Q: What does r²SCAN give for PaCm2O6 (Immm)?
A: The local magnetic moment on Pa is 0.05 μB and the Cm local moment mCm is 6.16 μB.

Q: What does r²SCAN give for LiAm2O3 (Immm)?
A: The local magnetic moment on Am is 5.76 μB.

Task: estimate the r²SCAN+rVV10 result for orthorhombic Rb₂CuCrSe₄ (Fddd).
Answer: local magnetic moment on Cu -0.13 μB, local magnetic moment on Cr 1.54 μB and local magnetic moment on Se -0.08 μB

Q: What does r²SCAN+U+rVV10 give for orthorhombic chromium oxybromide (Pmmn)?
A: The local magnetic moment on Cr is 2.47 μB.

Q: What does r²SCAN+rVV10 give for LiPu2Br6 (P-31m)?
A: The local magnetic moment on Pu is 5.19 μB.

Q: What does r²SCAN+U give for triclinic Y₄Ni₃MnO₁₂ (P-1)?
A: The local magnetic moment on Mn is 2.70 μB.

Q: What does r²SCAN give for monoclinic Na₂CrIr₂S₆ (C2/m)?
A: The local magnetic moment on Cr is 2.78 μB and the local magnetic moment on Ir is -0.18 μB.

Q: What does r²SCAN give for tetragonal CoZn (P4/nmm)?
A: The local magnetic moment on Co is 1.88 μB.

Q: What does r²SCAN give for cubic TaRuRhIn (F-43m)?
A: The local magnetic moment on Ta is 0.05 μB, the local magnetic moment on Ru is 0.43 μB and the local magnetic moment on Rh is 0.42 μB.

Task: estimate the r²SCAN+rVV10 result for hexagonal EuCuBi (P6₃/mmc).
Answer: local magnetic moment on Eu 6.89 μB and local magnetic moment on Bi -0.04 μB

Q: What does r²SCAN+U give for orthorhombic KSrCrO₄ (Pnma)?
A: The local magnetic moment on Cr is 0.76 μB.

Task: estimate the r²SCAN result for monoclinic FePd₁₃ (C2/m).
Answer: local magnetic moment on Fe 3.54 μB

Q: What does r²SCAN give for tetragonal PuCuAsO (P4/nmm)?
A: The local magnetic moment on Pu is 4.04 μB, the local magnetic moment on Cu is -0.08 μB, the local magnetic moment on As is -0.10 μB and the local magnetic moment on O is -0.06 μB.

Task: estimate the r²SCAN result for orthorhombic Sc₆Mg₂Co (Amm2).
Answer: local magnetic moment on Co 1.07 μB

Task: estimate the r²SCAN result for cubic Fe₃PtO (Pm-3m).
Answer: local magnetic moment on Fe 3.05 μB, local magnetic moment on Pt 0.46 μB and local magnetic moment on O 0.20 μB

Q: What does r²SCAN give for orthorhombic EuLuCuS₃ (Cmcm)?
A: The local magnetic moment on Eu is 6.84 μB.